First-principles data

| Compound | Space group | Case | Functional | Remark | Cleavage energy E_cl [J/m2] |
|---|---|---|---|---|---|
| indium sulfide | Cmc2₁ | 2D sheet, layer count 2 | r2SCAN+D3(BJ)-ATM | - | 0.26 |
| nickel phosphorus triselenide | C2/m | 2D sheet, layer count 2 | rVV10 | not the ground state | 0.39 |
| Sn₂Se₃Te | Pm | 2D sheet, 1L | rVV10 | - | 0.41 |
| CaOCl | C2/m | 2D sheet, layer count 2 | rVV10 | - | 0.25 |
| Mn2NiO8 | P-3 | sheet, 2 layers | r2SCAN+rVV10 | - | 0.32 |
| niobium ditelluride | P6₃/mmc | 2D sheet, 1L | r2SCAN+D3(BJ) | - | 0.53 |
| Re₂STe₃ | P-1 | 2D sheet, 1L | r2SCAN+D3(BJ)-ATM | - | 0.30 |
| WSTe | Pm | 2D sheet, 1L | r2SCAN+D3(BJ) | - | 0.45 |
| TiS3 | Cmcm | sheet, 2 layers | HSE06+D3 | - | 0.28 |
| 4Ha-tantalum diselenide | - | 2D sheet, layer count 3 | rVV10 | - | 0.48 |
| niobium disulfide | R3m | 2D sheet, 1L | rVV10 | - | 0.55 |
| platinum diselenide | R-3m | 2D sheet, layer count 2 | HSE06+D3 | - | 0.31 |
| NiTeS | P3m1 | sheet, 2 layers | rVV10 | - | 0.85 |
| V2S | P4/nmm | sheet, 1 layer | rVV10 | - | 0.63 |
| germanium monosulfide | P6₃mc | 2D sheet, layer count 3 | rev-vdW-DF2 | - | 0.49 |
| GeSSe | P2₁/c | 2D sheet, 1L | PET-OMat-S+D3(BJ) (machine-learned potential) | - | 0.29 |
| CrAlSe3 | P21/m | sheet, 2 layers | rVV10 | - | 0.32 |
| γ-H4NBr | P4/nmm | sheet, 2 layers | rev-vdW-DF2 | - | 0.41 |
| HfZrS₂Te₂ | Cm | 2D sheet, layer count 2 | r2SCAN+D3(BJ) | - | 0.35 |
| Hf2TiSnS8 | C2/m | sheet, 1 layer | rVV10 | - | 0.36 |
| Mo₅S₇SeTe₂ | Cm | 2D sheet, 1L | SevenNet-l3i5+D3(BJ) (machine-learned potential) | - | 0.56 |
| strontium dithionate | R3 | 2D sheet, layer count 2 | r2SCAN+D3(BJ) | - | 0.13 |
| PbMn2I6 | C2/m | sheet, 1 layer | r2SCAN+D3(BJ) | - | 0.19 |
| Ta₂WMoO₁₁ | R3m | 2D sheet, 1L | optB88-vdW | - | 0.69 |